We ran MACE-MPA-0 (machine-learned potential) on calcite-type indium(III) borate and found that its E<sub>f</sub> is -2.21 eV per atom.
We ran r²SCAN on orthorhombic In1 Mg1 Ni2 Zr1 in #65 and found that its E<sub>f</sub> is -0.31 eV per atom.
We ran PBEsol on monoclinic Co1 Mn1 Sb4 in #10 and found that its E<sub>f</sub> is -0.11 eV per atom.
We ran r²SCAN on cubic As1 Ba6 Bi1 N2 in #225 and found that its E<sub>f</sub> is -0.98 eV per atom.